Simulation summary

DFT (PBEsol) gives a 3-atom Bi cluster on bare tetragonal W2N(001), of the β-Mo2N type (unreacted with the surface) (remark: the same calculation in r2SCAN+rVV10 missed its lab check; the surface is metastable, as it has a lower form) an energy of the heaped or upright form less the flat-lying form of 3.50 eV.
HSE06+D3(BJ)//r2SCAN+rVV10 gives a 4-atom Ru cluster on α-cristobalite SiO2(101) with 4.9 F per nm² (unreacted with the surface) (remark: the same calculation in r2SCAN+rVV10 missed its lab check; rests on an intact structure that is metastable against reacting with the surface; the flat form may be barely stable, or a saddle) an energy of the heaped or upright form less the flat-lying form of -0.11 eV.
DFT (PBEsol) gives a 6-atom Co cluster on bare cubic TaN(100), distorted (unreacted with the surface) (remark: the same calculation in r2SCAN+rVV10 missed its lab check; the program warned about an electronic state; a soft, vacancy-free slab, unlike the real crystal; the flat form isn't level) an energy of the heaped or upright form less the flat-lying form of 0.01 eV.
DFT (PBEsol) gives Al5 cluster adsorbed on clean ZrN(100) (unreacted on the surface) (remark: the same calculation in r2SCAN+rVV10 missed its lab check) an energy of the heaped or upright form less the flat-lying form of 0.40 eV.
r2SCAN+rVV10 predicts that a 4-atom Pt cluster on hydroxylated α-Al2O3(0001), with 15.3 bridging OH per nm² (unreacted with the surface) (remark: this method missed its lab check; the flat form isn't level) has an energy of the heaped or upright form less the flat-lying form of -1.48 eV.
r2SCAN+rVV10 gives a 6-atom aluminum cluster on the bare (001) face of β-Mo2N (unreacted on the surface) (remark: this method missed its lab check; the slab's magnetism may be an artefact) an energy of the heaped or upright form less the flat-lying form of 0.92 eV.
r2SCAN+rVV10 gives Ta4 cluster adsorbed on clean TaC(100) (unreacted on the surface) (remark: this method missed its lab check) an energy of the heaped or upright form less the flat-lying form of 3.16 eV.
r2SCAN+rVV10 gives 4-atom Pd cluster on the Cu(111) surface (unreacted on the surface) (remark: this method missed its lab check; a larger cell may hold a lower, longer shape) an energy of the heaped or upright form less the flat-lying form of 1.54 eV.
r2SCAN+rVV10 predicts that Mo2 adsorbed on single-layer 1T-SnS2 (unreacted on the surface) (remark: this method missed its lab check; rests on an intact structure that is metastable against reacting with the surface; the flat form isn't level) has an energy of the heaped or upright form less the flat-lying form of 0.58 eV.
RPBE predicts that Au 2-atom cluster supported on TiN(111) with a complete NH layer occupying the next layer of N sites (unreacted on the surface) (remark: the same calculation in r2SCAN+rVV10 missed its lab check; an idealized termination) has an energy of the heaped or upright form less the flat-lying form of -0.10 eV.
r2SCAN+rVV10 gives an adsorbed indium cluster of 5 atoms on single-layer MoS2 (unreacted on the surface) (remark: this method missed its lab check; a larger cell may hold a lower, longer shape; the program warned about an electronic state) an energy of the heaped or upright form less the flat-lying form of 0.20 eV.
r2SCAN+rVV10 predicts that Sb3 cluster adsorbed on clean AlN(10-10) (unreacted on the surface) (remark: this method missed its lab check) has an energy of the heaped or upright form less the flat-lying form of 1.33 eV.
HSE06+D3(BJ)//r2SCAN+rVV10 predicts that a 6-atom Al cluster on bare Si(100), with buckled dimers (p(2×2)) (unreacted with the surface) (remark: the same calculation in r2SCAN+rVV10 missed its lab check; the flat form isn't level) has an energy of the heaped or upright form less the flat-lying form of 1.35 eV.
r2SCAN+rVV10 predicts that a cluster of 2 Ti atoms on graphene (unreacted on the surface) (remark: this method missed its lab check) has an energy of the heaped or upright form less the flat-lying form of 1.18 eV.
r2SCAN+rVV10 gives an adsorbed iron cluster of 5 atoms on single-layer WSe2 (unreacted on the surface) (remark: this method missed its lab check) an energy of the heaped or upright form less the flat-lying form of -1.00 eV.
RPBE gives a 3-atom In cluster on Ta(110) (unreacted with the surface) (remark: the same calculation in r2SCAN+rVV10 missed its lab check) an energy of the heaped or upright form less the flat-lying form of 0.67 eV.
r2SCAN+rVV10 predicts that 3-atom Ru cluster on the Ir(111) surface (unreacted on the surface) (remark: this method missed its lab check; its magnetic state differs between methods) has an energy of the heaped or upright form less the flat-lying form of 2.16 eV.
r2SCAN+rVV10 predicts that 6-atom Fe cluster on the Ru(0001) surface (unreacted on the surface) (remark: this method missed its lab check; its magnetic state differs between methods) has an energy of the heaped or upright form less the flat-lying form of 0.81 eV.
DFT (PBEsol) gives 4-atom Ru cluster on the Pt(111) surface (unreacted on the surface) (remark: the same calculation in r2SCAN+rVV10 missed its lab check) an energy of the heaped or upright form less the flat-lying form of 1.19 eV.
HSE06+D3(BJ)//r2SCAN+rVV10 gives a 4-atom Mo cluster on bare Si0.5Ge0.5(100), with buckled dimers (p(2×2)) (unreacted on the surface) (remark: the same calculation in r2SCAN+rVV10 missed its lab check; may include a change of the surface itself; an atom lies within the surface; a much lower form may have been missed; rests on an intact structure that is metastable against reacting with the surface; the program warned about an electronic state; the heaped form may be barely stable, or a saddle; the flat form isn't level) an energy of the heaped or upright form less the flat-lying form of 0.57 eV.
DFT (PBEsol) gives a 4-atom antimony nucleus on the clean monoclinic HfO2(-111) surface (unreacted on the surface) (remark: the same calculation in r2SCAN+rVV10 missed its lab check; the flat form isn't level) an energy of the heaped or upright form less the flat-lying form of -0.54 eV.
r2SCAN+rVV10 predicts that Sb3 cluster adsorbed on clean GaN(10-10) (unreacted on the surface) (remark: this method missed its lab check) has an energy of the heaped or upright form less the flat-lying form of 1.25 eV.
DFT (PBEsol) predicts that a 6-atom W cluster on bare WC(0001), ending in W (unreacted with the surface) (remark: the same calculation in r2SCAN+rVV10 missed its lab check; a larger cell may hold a lower, longer shape) has an energy of the heaped or upright form less the flat-lying form of 1.10 eV.
HSE06+D3(BJ)//r2SCAN+rVV10 predicts that an adsorbed manganese cluster of 2 atoms on single-layer WS2 (unreacted on the surface) (remark: the same calculation in r2SCAN+rVV10 missed its lab check; rests on an intact structure that is metastable against reacting with the surface; the program warned about an electronic state; the heaped form may be barely stable, or a saddle; its magnetic state differs between methods) has an energy of the heaped or upright form less the flat-lying form of 0.50 eV.